Computed values

r2SCAN gives scandium monotelluride (P63/mmc) a bulk modulus K of 69 GPa.
r2SCAN gives Fe6Co (R-3m) a largest local moment of 2.88 μB, a Js of 2.53 T, an unsigned degree of spin polarisation at EF of 60 % and a min(E_non-FM) − EFM of 160 meV per magnetic atom.
HSE06 predicts that NaTaN2 (I-42d) has a computed minimum direct band gap of 3.87 eV and a computed band gap with SOC of 3.74 eV.
r2SCAN gives a BST50(110) slab (I4mm) (on: anion) an adsorption energy E_ads of CH3 on a surface anion of 1.52 eV.
the study of adsorption in HSE06+D4 (starting from r²SCAN's structures) predicts that a Bi2GeO5(310) slab (Cmc21) has a HSE06-D4 Ead of H of -0.49 eV.
r2SCAN predicts that the (213) surface of Pd3Cd (I4/mmm) has a surface energy of 1.47 J/m2.
r2SCAN gives Na3Ti8O16 (Pm) a ΔHf of -3.08 eV/atom.
r2SCAN gives the (213) surface of TiAl3-type Pd3Tl (I4/mmm) a surface energy of 1.30 J/m2.
HSE06 predicts that GeSiS3 (P21/c) has a computed band-gap energy of 2.94 eV.
the study of doping limits (r²SCAN, against HSE06's band edges) predicts that Ga8SbP7 (F-43m) has an n-type Fermi-level limit below EC of -0.24 eV, an E_pin(p-type) − E_VBM of -0.64 eV and a lower of the two doping limits, each measured into the gap from its band edge of -0.64 eV.
r²SCAN+rVV10 gives a neutral vacancy on the Te sublattice (VTe) in cubic germanium telluride (Te-rich chemical potentials) a defect formation enthalpy ΔHf of 2.55 eV.
an optimally tuned hybrid (PBE-based, with a spin-orbit correction) predicts that CaAs2O6 (P-31m) has a min. direct gap minus Eg (optimally tuned hybrid DFT) of 0.30 eV.